Within PBE, Ba2HfO6Pb (No. 123) (+2% equibiaxial strain in (001)) is found to have an E(ε) − E(0) of 10.30 meV per atom and an average in-plane stress (tensile positive) of 5.081 GPa. Within PBEsol, PtCuSn2 (P-3m1) (-1.6% biaxial strain in the (0001) plane) (remark: doubtful) is found to have an E(ε) − E(0) of 5.467 meV per atom. Within PET-OMAD-S (machine-learned potential), Ag5CuSn2 (No. 25) (-2% equibiaxial strain in (100)) is found to have an E(ε) − E(0) of 5.210 meV per atom and an average in-plane stress (tensile positive) of -2.691 GPa. Within LDA, Cl4Zr (No. 13) (under uniaxial strain of -2.4% in the [100] direction) is found to have an E(ε) − E(0) of 0.957 meV per atom and a uniaxial stress (tension positive) of -0.515 GPa. Within MACE-MPA-0 (machine-learned potential), HfN2OTi (No. 8) (+2.25% shear, axes [100] and [010]) is found to have an E(ε) − E(0) of 2.125 meV per atom and a τ_shear of 2.722 GPa. Within PET-OMat-S (machine-learned potential), CuNd2O4 (No. 139) (uniaxial [100] strain of +4.5%, laterally clamped) is found to have an E(ε) − E(0) of 18.71 meV per atom and a uniaxial stress (tension positive) of 9.163 GPa. GeN2OSi (No. 9) (-1.5% equibiaxial strain in (001)) was studied in PET-OMAD-S (machine-learned potential), where its E(ε) − E(0) equals 4.005 meV per atom and its average in-plane stress (tensile positive) equals -3.124 GPa. Within PET-OMat-S (machine-learned potential), Fe2MnNi9 (No. 164) (uniaxial [11-20] strain of +3%, laterally clamped) is found to have an E(ε) − E(0) of 9.510 meV per atom and a uniaxial stress (tension positive) of 8.745 GPa. BBe2F2KO3 (No. 167) (under uniaxial strain of +1.2% in the [0001] direction) was studied in PBEsol, where its E(ε) − E(0) equals 0.019 meV per atom and its uniaxial stress (tension positive) equals 0.327 GPa. Within PET-OMAD-S (machine-learned potential), ordered W0.5Mo0.5Ru3 (No. 187) (under uniaxial strain of -2% in the [0001] direction) is found to have an E(ε) − E(0) of 8.334 meV per atom and a uniaxial stress (tension positive) of -9.694 GPa. WS2 (P63/mmc) (+3.6% biaxial strain in the (0001) plane) was studied in GFN1-xTB (tight binding), where its E(ε) − E(0) equals 30.70 meV per atom and its average in-plane stress (tensile positive) equals 7.566 GPa. ordered Mg0.75Zn0.25O (No. 65) (-3% equibiaxial strain in (001)) was studied in PBEsol, where its E(ε) − E(0) equals 20.97 meV per atom and its average in-plane stress (tensile positive) equals -12.09 GPa. GaIn3Se2Te2 (No. 22) (+1.5% equibiaxial strain in (010)) was studied in MACE-MPA-0 (machine-learned potential), where its E(ε) − E(0) equals 2.227 meV per atom and its average in-plane stress (tensile positive) equals 0.756 GPa. Within PET-OMAD-S (machine-learned potential), Sc4AlN5 (R-3m) (+2.4% biaxial strain in the (0001) plane, other dimensions held) is found to have an E(ε) − E(0) of 18.54 meV per atom and an average in-plane stress (tensile positive) of 11.21 GPa. TaVNbCN2 (Amm2) (+1.5% biaxial strain in the (010) plane) was studied in PET-OMat-S (machine-learned potential), where its E(ε) − E(0) equals 8.144 meV per atom and its average in-plane stress (tensile positive) equals 7.742 GPa. AsIn2N (No. 156) (ε_biax = -1.5% in the (10-10) plane, all other strains zero) was studied in PET-OMAD-S (machine-learned potential), where its E(ε) − E(0) equals 5.407 meV per atom and its average in-plane stress (tensile positive) equals -2.783 GPa. ordered In0.5Ga0.5P (No. 156) (uniaxial [0001] strain of +2%, laterally clamped) was studied in CHGNet 0.3.0 (machine-learned potential), where its E(ε) − E(0) equals 2.707 meV per atom and its uniaxial stress (tension positive) equals 1.786 GPa. Within rigid-ion Morse (force field), GeO6Si2 (No. 21) (uniaxial [001] strain of +2%, laterally clamped) is found to have an E(ε) − E(0) of 3.298 meV per atom and a uniaxial stress (tension positive) of 3.539 GPa. Within PBEsol, NbO5Ta (No. 10) (-1.5% equibiaxial strain in (100)) is found to have an E(ε) − E(0) of 2.560 meV per atom and an average in-plane stress (tensile positive) of -1.241 GPa. CdTe3Zn2 (No. 119) (+3% shear, axes [001] and [110]) was studied in Stillinger-Weber (force field), where its E(ε) − E(0) equals 1.873 meV per atom and its τ_shear equals 0.695 GPa. Within PBE, Fe6Ge3LiSi (No. 160) (under uniaxial strain of -3.6% in the [0001] direction) (remark: doubtful) is found to have an E(ε) − E(0) of 10.88 meV per atom. Within PW91, Na3Cl2Br (P-6m2) (-1.5% biaxial strain in the (0001) plane) is found to have an E(ε) − E(0) of 1.866 meV per atom and an average in-plane stress (tensile positive) of -0.831 GPa. Within PBE, Al5Rh2Ru3 (No. 123) (+2% equibiaxial strain in (100)) (remark: doubtful: it includes the strain energy of another functional's geometry) is found to have an E(ε) − E(0) of -2.209 meV per atom. cubic CTi2 (-3% equibiaxial strain in (001)) was studied in GFN1-xTB (tight binding), where its E(ε) − E(0) equals 23.31 meV per atom and its average in-plane stress (tensile positive) equals -10.53 GPa. Within rigid-ion Morse (force field), rutile O2Sn (No. 136) (ε_biax = +1.5% in the (001) plane, all other strains zero) is found to have an E(ε) − E(0) of 7.896 meV per atom and an average in-plane stress (tensile positive) of 6.771 GPa. Na6OS5 (No. 157) (-0.5% equibiaxial strain in (0001)) was studied in CHGNet 0.3.0 (machine-learned potential) (remark: doubtful: it relaxed to a cell whose proportions differ from the given one's by over 8%), where its E(ε) − E(0) equals 0.110 meV per atom and its average in-plane stress (tensile positive) equals -0.172 GPa. ordered Zr0.5Ti0.5O2 (No. 51) (under uniaxial strain of +1.5% in the [010] direction) was studied in rigid-ion Morse (force field), where its E(ε) − E(0) equals 3.264 meV per atom and its uniaxial stress (tension positive) equals 5.323 GPa. GePdPt (No. 6) (+1.6% equibiaxial strain in (010)) was studied in PET-OMAD-S (machine-learned potential), where its E(ε) − E(0) equals 1.943 meV per atom and its average in-plane stress (tensile positive) equals 1.431 GPa. Within PBE, CdHgSTe (P3m1) (+0.5% uniaxial strain along [0001]) is found to have an E(ε) − E(0) of 0.105 meV per atom and a uniaxial stress (tension positive) of 0.273 GPa. ZrPCl (P3m1) (+1.2% biaxial strain in the (0001) plane) was studied in PBE+D3(BJ), where its E(ε) − E(0) equals 2.003 meV per atom and its average in-plane stress (tensile positive) equals 1.434 GPa. Within PET-OMAD-S (machine-learned potential), Hf2NbO6 (No. 164) (uniaxial [1-100] strain of +1.5%, laterally clamped) is found to have an E(ε) − E(0) of 2.953 meV per atom and a uniaxial stress (tension positive) of 5.954 GPa. Within SevenNet-0 (machine-learned potential), CoNiRu (No. 8) (+2.4% equibiaxial strain in (100)) is found to have an E(ε) − E(0) of 6.232 meV per atom and an average in-plane stress (tensile positive) of 3.293 GPa.